Calculated properties

With r2SCAN, we obtain for CaHf2N3 (space group P63/mmc) a states at the Fermi level per eV per atom of its element (Ca 3d) of 0.13, a states at the Fermi level per eV per atom of its element (Hf 5d) of 0.35 and a states at the Fermi level per eV per atom of its element (N 2p) of 0.075. Calculations on C12H12Cu2O4S4 (space group P21/c) with r²SCAN+rVV10 yield a hole mass (at 9° from a) of 20 m_e and a hole mass (across that direction) of 28 m_e.